DFT results

* RuCl₂(CO)₃* → RuCl₂(CO)₂* + CO* on NH-precovered Ru(0001) (7.9 NH/nm²), in-plane cell area 1.02 nm²: harmonic transition-state theory on RPBE//rev-vdW-DF2 (remark: the barrier may be too high, as the path starts above the reactants' lowest state; the layer rearranges into a higher form than its reference, and a lower one may exist; may be too fast, as any rise to the separated fragments isn't counted) log10 γ (reaction probability per gas-phase collision with the surface, no blocking by the layer, 300 °C) -6.9
* A-La₂O₃, strontium-hafnium pair (SrLa–HfLa), ground-state configuration in each charge state: DD-r2SCAN (remark: not checked against measurements) trap level Et − Ev (-/2-) 5.56 eV
* amorphous In-Ga oxide (In:Ga = 2:1), O atom (neighbours Ga at 1.90 Å (which has 4 O), In at 2.13 Å (5 O), In at 2.29 Å (6 O); 2.23 Å from the defect) at an O vacancy (charge +1; the missing O was bonded to 2 In and 1 Ga; nearest metals In at 2.0 Å, Ga at 2.0 Å, In at 2.0 Å, In at 3.5 Å and In at 3.9 Å): LAK on r2SCAN geometries (remark: not checked against measurements; a learned potential made the glass; the structure isn't a minimum in HSE06; it may ionize in a larger cell; this form is never the stable one in HSE06) ¹⁷O isotropic hyperfine coupling constant -48.5 MHz, ¹⁷O hyperfine coupling Axx (smallest-magnitude principal value) -39.7 MHz, ¹⁷O hyperfine coupling Ayy (intermediate-magnitude principal value) -39.9 MHz, largest-magnitude principal value of the ¹⁷O hyperfine tensor -66.0 MHz
* Mo((CH₃)₃CN)2(N(CH₃)₂)2* → Mo((CH₃)₃CN)2(CH₃NCH₂)(N(CH₃)₂)* + H* on Mo(110) at an Si precoverage of 14.3 nm⁻², in-plane cell area 1.75 nm²: optB88-vdW//rev-vdW-DF2 (remark: the same calculation in rev-vdW-DF2 missed its lab check on clean surfaces' barriers; the clean surface's cell may differ in width) ΔEa,app (covered − clean), with gas-phase reference states 3.83 eV
* amorphous mixed oxide of indium, gallium and zinc in the atomic proportions 2:1:3, Ga atom (bonded to 4 O; to 5 O without the defect; 2.24 Å from the defect) at an O vacancy (charge +2; the missing O was bonded to 1 Ga and 3 Zn; nearest metals Zn at 2.2 Å, Ga at 2.2 Å, Zn at 2.2 Å, Zn at 2.6 Å and Ga at 3.2 Å): LAK on r2SCAN geometries (remark: such values missed their lab check; a learned potential made the glass; includes a lasting rearrangement of the glass) ⁷¹Ga quadrupolar coupling constant C_Q 9.1 MHz
* TaN [P-6m2], Na migration by the vacancy mechanism, on Ta's site, paired with a vacancy of Ta: RPBE on r2SCAN geometries (remark: the same calculation in r2SCAN missed its lab check; a structure wasn't relaxed in its final electronic state) activation energy of diffusion at a fixed vacancy concentration 2.28 eV
* α-Al₂O₃ [R-3c, No. 167], vacancy-lanthanum pair (VO–LaAl), spin magnetic moments of 0 and 1 μB in charge states 0 and -1, respectively: DFT-HSE06 generalized coordinate change ΔQ, charge states 0/-1 2.25 amu^½ Å, maximum atomic displacement between charge states 0 and -1 0.15 angstrom
* sinoite (Si₂N₂O), phosphorus-boron pair (PSi–BSi), +1 charge state, S = 1/2, symmetry close to C1: PBEsol on HSE06 geometries (remark: not fully relaxed) net unpaired spin on all boron atoms combined -0.01 electrons, net unpaired spin on all nitrogen atoms combined 0.85 electrons, net unpaired spin on all oxygen atoms combined 0.15 electrons, net unpaired spin on all phosphorus atoms combined 0.00 electrons, net unpaired spin on all silicon atoms combined 0.00 electrons
* amorphous In-Zn-O with In:Zn = 1:2, O atom (bonded to 2 In and 2 Zn; 1.74 Å from the defect) at interstitial H (charge +1; as a hydroxyl; nearest metals Zn at 2.3 Å, Zn at 2.4 Å, In at 2.5 Å, Zn at 2.5 Å and Zn at 2.6 Å): LAK on r2SCAN geometries (remark: such values missed their lab check; a learned potential made the glass) ¹⁷O QCC (C_Q) 2.06 MHz
* clean r-TiO₂(110), reaction N2H4 → NHNH2* + H* (dissociative adsorption), A = 1.15 nm² per surface cell: HSE06-D3(BJ)//r2SCAN+rVV10 (remark: r2SCAN+rVV10 missed its lab check on barriers; sensitive to the slab's thickness) energy barrier measured from the adsorbed state 0.61 eV, apparent activation energy (TS relative to the separated reactants) -1.31 eV, activation energy for the back reaction 0.17 eV
* oxygen vacancy with incorporated nitrogen near the interface of amorphous SiO₂ on amorphous InGaZnO₄, model 2, z = 0.5 Å into amorphous InGaZnO₄, with z = 0 at interface 2: TASK (remark: one site in one model; one charge is only metastable; the glass itself may hold the carrier; includes a wider rearrangement of the stack; the same calculation in HSE06 missed its lab check) Et − Ev (+4/+2), a-InGaZnO₄ -0.21 eV
* aqueous [Au(C₂H₇NO)(OH)] complex, linear, singlet, ligand bound by 1 amine N, protonated at alcohol O; ligand, in any protonation state: ethanolamine: B3LYP-D4/C-PCM with no outer waters largest harmonic wavenumber 3800 1/cm